DFT results

We ran harmonic transition-state theory on r2SCAN+rVV10//rev-vdW-DF2 on the reaction CH2CHC(O)CHCHCHC* + O* → CH2CHC(O)CHCCHC* + OH* on Ni(111) (remark: the same calculation in rev-vdW-DF2 missed its lab check on barriers; close to its periodic image, so may depend on the cell's size) and found that its log10 of the forward reaction rate per site in s⁻¹ at unit coverages and 200 °C is -0.6, its log10 of the forward reaction rate per site in s⁻¹ at unit coverages and 300 °C is 1.8 and its log10 of the forward reaction rate per site in s⁻¹ at unit coverages and 400 °C is 3.6.